Ca3Nd3Cu3AlO12 (P4/nmm, No. 129) by r2SCAN linear response, Monte Carlo → antiferromagnetic ordering temperature T_N from linear-response exchange parameters 293 K
MgOs2O6 (P42/mnm, No. 136), transition: Néel by r2SCAN linear response, Monte Carlo → antiferromagnetic ordering temperature T_N from linear-response exchange parameters 759 K